{"compound": "C on Si's site with added H near the interface of nitrided SiO2 on the polar faces of 4H-SiC", "system": "3.2 Å into the 4H-SiC from interface 1, the Si face, (0001), of 4H-SiC against nitrided SiO2", "method": "TASK", "remark": "one site in one model; shallow levels aren't counted; the passivant doesn't stay bonded at the defect", "stable charge with the Fermi level at the VBM of 4H-SiC [e]": 1, "stable charge with the Fermi level at the CBM of 4H-SiC [e]": -1}